| formula | space group | case | method | remark | result |
|---|---|---|---|---|---|
| BaPt2Zn2 | I4/mmm | pressurized to 3 GPa | vdW-DF3-opt2 | - | DOS within ~0.2 eV of E_F 0.367 states/eV per atom |
| CaIrSn | P4/nmm | - | PBEsol | - | DOS within ~0.2 eV of E_F 0.487 states/eV per atom |
| W2VC2Si | Cm | - | BEEF-vdW | - | DOS within ~0.2 eV of E_F 0.542 states/eV per atom |
| Zr4RuRh | P4/mmm | - | PBEsol+SOC | - | DOS within ~0.2 eV of E_F 0.823 states/eV per atom |
| ZrTiC | P-62m | - | rev-vdW-DF2 | - | DOS within ~0.2 eV of E_F 0.670 states/eV per atom |
| MgSc2Pd3 | P4/mmm | - | HISS | doubtful: it relaxed to a cell whose proportions differ from the given one's by over 8% | DOS within ~0.2 eV of E_F 0.444 states/eV per atom |
| W2TiMoSi4 | Pm | - | r2SCAN | - | DOS within ~0.2 eV of E_F 0.469 states/eV per atom |
| SrIrZn2 | R3m | - | vdW-DF | - | DOS within ~0.2 eV of E_F 0.451 states/eV per atom; mean Fermi velocity ⟨v_F⟩ 4.581 10⁵ m/s; free-carrier plasma energy averaged over all directions 4.079 eV; in-plane Drude plasma frequency 4.613 eV; Drude plasma frequency for light polarized along c 2.713 eV; ρ × λ (directional average) 18.20 10⁻¹⁶ Ω m² |
| Pd3FeCu2 | P4/mmm | - | r2SCAN | - | DOS within ~0.2 eV of E_F 0.383 states/eV per atom; spin polarisation in the vicinity of the Fermi level -45.98 %; largest local spin magnetic moment μ_spin 3.489 μB |
| triiron aluminide (Fe3Al) | Fm-3m | - | LDA | - | DOS within ~0.2 eV of E_F 1.267 states/eV per atom; mean Fermi velocity ⟨v_F⟩ 1.513 10⁵ m/s; spin polarisation in the vicinity of the Fermi level 50.48 % |
| famatinite Cu3SbS4 | I-42m | +2.4% biaxial strain in the (100) plane, other dimensions held | PBEsol | - | DOS within ~0.2 eV of E_F 0.327 states/eV per atom; strain energy 11.32 meV/atom; mean in-plane normal stress in the tension-positive convention 3.740 GPa |
| SnGe | R-3m | under biaxial strain of -2% in the (0001) plane | GAM | - | DOS within ~0.2 eV of E_F 0.191 states/eV per atom; mean Fermi velocity ⟨v_F⟩ 5.282 10⁵ m/s; strain energy 6.746 meV/atom; mean in-plane normal stress in the tension-positive convention -1.668 GPa |
| ZrTaMo2 | Fm-3m | - | HSE06 | - | DOS within ~0.2 eV of E_F 1.024 states/eV per atom; mean Fermi velocity ⟨v_F⟩ 5.819 10⁵ m/s |
| Mo3Ge | P4/mmm | - | r2SCAN | - | DOS within ~0.2 eV of E_F 0.923 states/eV per atom; mean Fermi velocity ⟨v_F⟩ 4.198 10⁵ m/s; free-carrier plasma energy averaged over all directions 6.172 eV; in-plane Drude plasma frequency 6.104 eV; Drude plasma frequency for light polarized along c 6.306 eV; ρ × λ (directional average) 6.815 10⁻¹⁶ Ω m² |
| YAg | P63/mmc | - | HSE06 | - | DOS within ~0.2 eV of E_F 0.765 states/eV per atom |
| Au3Pd | Pmm2 | - | PBEsol | - | DOS within ~0.2 eV of E_F 0.338 states/eV per atom; mean Fermi velocity ⟨v_F⟩ 8.808 10⁵ m/s; free-carrier plasma energy averaged over all directions 6.710 eV; ρ × λ (directional average) 10.01 10⁻¹⁶ Ω m² |
| L10 TaIr | - | - | HSE06 | - | DOS within ~0.2 eV of E_F 0.606 states/eV per atom; mean Fermi velocity ⟨v_F⟩ 7.499 10⁵ m/s; arithmetic mean of the Voigt and Reuss shear moduli 119.5 GPa; VRH-averaged elastic modulus E 316.9 GPa; elastic modulus C11 473.6 GPa; elastic modulus C12 207.5 GPa |
| MnIn | Pm-3m | - | PBEsol | not the ground state | DOS within ~0.2 eV of E_F 0.927 states/eV per atom; mean Fermi velocity ⟨v_F⟩ 3.462 10⁵ m/s; spin polarisation in the vicinity of the Fermi level -59.61 %; largest local spin magnetic moment μ_spin 3.174 μB |
| Ru2Co2Ni | P2/m | under biaxial strain of -1% in the (001) plane | PBEsol | - | DOS within ~0.2 eV of E_F 1.256 states/eV per atom; spin polarisation in the vicinity of the Fermi level -25.93 %; largest local spin magnetic moment μ_spin 1.743 μB; strain energy 4.332 meV/atom; mean in-plane normal stress in the tension-positive convention -6.097 GPa |
| germanium(IV) selenide (GeSe2) | P63mc | under biaxial strain of -4.5% in the (0001) plane | optPBE-vdW | - | DOS within ~0.2 eV of E_F 0.376 states/eV per atom; strain energy 44.61 meV/atom; mean in-plane normal stress in the tension-positive convention -6.901 GPa |
| NbCoIrSi2 | I-4m2 | - | HSE06 | doubtful: the cells may be in different spin or electronic states, so their differences needn't come from the stated change | DOS within ~0.2 eV of E_F 0.309 states/eV per atom |
| Sn3C | P63mc | - | r2SCAN | - | DOS within ~0.2 eV of E_F 0.408 states/eV per atom |
| Cu3In2 | P-3m1 | - | HSE06 | - | DOS within ~0.2 eV of E_F 0.219 states/eV per atom |
| ZrPd2Ag | I4/mmm | - | AM05 | - | DOS within ~0.2 eV of E_F 0.382 states/eV per atom; mean Fermi velocity ⟨v_F⟩ 5.309 10⁵ m/s |
| SrCaAu2Ga2 | P-3m1 | - | r2SCAN | - | DOS within ~0.2 eV of E_F 0.501 states/eV per atom |
| SrTiSb | I4/mmm | on the lattice of SrScSb | PBEsol+SOC | - | DOS within ~0.2 eV of E_F 0.962 states/eV per atom; largest local spin magnetic moment μ_spin 1.275 μB; largest magnitude of the atomic orbital moment μ_L 0.037 μB |
| Ag2Cu | P4/mmm | - | optB86b-vdW | - | DOS within ~0.2 eV of E_F 0.291 states/eV per atom |
| Y3CuZn2 | P-3m1 | - | HSE06 | - | DOS within ~0.2 eV of E_F 0.662 states/eV per atom |
| BaAlSn | P-6m2 | - | HSE06 | - | DOS within ~0.2 eV of E_F 0.400 states/eV per atom; mean Fermi velocity ⟨v_F⟩ 6.041 10⁵ m/s |
| Ba2TaO4 | I4/mmm | pressurized to 6 GPa | r2SCAN | - | DOS within ~0.2 eV of E_F 0.284 states/eV per atom |
| Hf3Al2B4 | R32 | ε_[1-100] = +0.8%, uniaxial | HISS | - | DOS within ~0.2 eV of E_F 0.106 states/eV per atom; strain energy 0.789 meV/atom; uniaxial tensile stress (negative in compression) 2.655 GPa |
| MgAuCu2 | I-4m2 | - | mTASK | - | DOS within ~0.2 eV of E_F 0.262 states/eV per atom; mean Fermi velocity ⟨v_F⟩ 12.31 10⁵ m/s |